Simulation summary

| Compound | Case | Functional | Remark | Result |
|---|---|---|---|---|
| aqueous W-O scission with OH⁻ as the etching species (WO2(OH)-OWO2OH cluster for WO3) | 4 further explicit waters, etchant at 1 mol/L, hydrolysis | ωB97M-V/C-PCM//B3LYP-D4 | this method missed its lab check; the metal has fewer neighbors than in many solids, so may react far more easily than its film; the metal may hold too few waters; ωB97M-V's barriers on metals are below measured ones; forms with a further bridge, which can be much lower, were left out | Gibbs free energy of activation ΔG‡ at 25 °C for the greatest climb from the reactants or any previously reached minimum 59.8 kJ/mol; log10 of the Eyring rate constant per bond (s⁻¹) at 25 °C and 1 M etchant 2.3 |
| the aqueous oxidation of the Ge-H bond of GeH(GeH3)F-H (a cluster model of germanium) by HO2⁻ | 3 further explicit waters, etchant at 1 mol/L, multistep oxidation | PBE0-D3(BJ)/SMD//B3LYP-D4 | this method missed its lab check; ωB97M-V's barriers for Ge and SiGe are far above those from measured etch rates | Gibbs free energy of activation ΔG‡ at 25 °C for the greatest climb from the reactants or any previously reached minimum 100.2 kJ/mol; log10 of the Eyring rate constant per bond (s⁻¹) at 25 °C and 1 M etchant -4.8 |
| aqueous cleavage of the Si-O bond of Si(CH3)-O at a corner of the cage Si4O6, whose other corners bear H (a cluster model of a low-k organosilicate) by water (helped by H3PO4) | 3 further explicit waters, etchant at 1 mol/L, an alternative to the lowest path found, associative path | r2SCAN-D4/SMD//B3LYP-D4 | this method missed its lab check | Gibbs free energy of activation ΔG‡ at 25 °C for the greatest climb from the reactants or any previously reached minimum 70.1 kJ/mol |
| aqueous SiCl3-Cl + H2O reaction (Si–Cl cleavage assisted by HF) | 3 further explicit waters, etchant at 1 mol/L, an alternative to the lowest path found, associative path | PBE0-D3(BJ)/SMD//B3LYP-D4 | this method missed its lab check | Gibbs free energy of activation ΔG‡ at 25 °C for the greatest climb from the reactants or any previously reached minimum 61.0 kJ/mol |
| the aqueous cleavage of the Si-O bond of Si(OSiH3)2F-OSiH3 (a cluster model of SiO2) by water (helped by ethylenediamine) | 3 further explicit waters, etchant at 1 mol/L, associative path | ωB97M-V/C-PCM//B3LYP-D4 | this method missed its lab check | Gibbs free energy of activation ΔG‡ at 25 °C for the greatest climb from the reactants or any previously reached minimum 45.1 kJ/mol; log10 of the Eyring rate constant per bond (s⁻¹) at 25 °C and 1 M etchant 4.9 |
| the aqueous cleavage of the Si-O bond of Si(OH)3-OSi(OH)3 (a cluster model of SiO2) by HF with acetic acid | 3 further explicit waters, etchant at 1 mol/L, its parts already together, an alternative to the lowest path found, associative path | LC-ωPBE-D3(BJ)/SMD//B3LYP-D4 | this method missed its lab check | Gibbs free energy of activation ΔG‡ at 25 °C for the greatest climb from the reactants or any previously reached minimum 52.5 kJ/mol |
| aqueous cleavage of the Si-H bond of Si(NH2)3-H (a cluster model of hydrogen-rich nitride or polysilazane) by water | 3 further explicit waters, in pure water, an alternative to the lowest path found, associative path | r2SCAN-D4/SMD//B3LYP-D4 | this method missed its lab check | Gibbs free energy of activation ΔG‡ at 25 °C for the greatest climb from the reactants or any previously reached minimum 89.5 kJ/mol |
| Si–C bond scission in Si(CH3)2(OH)-CH3, a molecular model of low-k organosilicate glass, via acidic hydrolysis with H3O⁺ in water | 3 further explicit waters, etchant at 1 mol/L, an alternative to the lowest path found, direct path with no adduct | r2SCAN-D4/SMD//B3LYP-D4 | this method missed its lab check; probably too high, as the hydronium must stay beside the bond | Gibbs free energy of activation ΔG‡ at 25 °C for the greatest climb from the reactants or any previously reached minimum 148.9 kJ/mol |